{"formula": "Si at Ti's lattice site in an m-HfO₂(001) stack between Ti₃AlC(001) electrodes", "case": "in the electrode's outer plane at interface 1, at a site bonded to 4 Al + 1 C + 1 O, 7.5×10¹³ per cm²", "xc": "DFT-PBEsol", "remark": "one site in one model; includes another atom's leaving its site; the oxide holds a little charge at the Fermi level; only its sign was checked against measurements", "change in electron barrier height, ΔΦB,n (positive = higher EWF) [eV]": 0.05}
{"formula": "Nb_Hf substitutional defect in the TiN(001)/m-HfO₂(010)/TiN(001) heterostructure with 3.7 O/nm² in excess", "case": "2.9 Å from the electrode's outer plane at interface 1, at a site bonded to 6 O, 9.4×10¹³ per cm²", "xc": "DFT-r2SCAN", "remark": "one site in one model; only its sign was checked against measurements", "change in electron barrier height, ΔΦB,n (positive = higher EWF) [eV]": -0.01}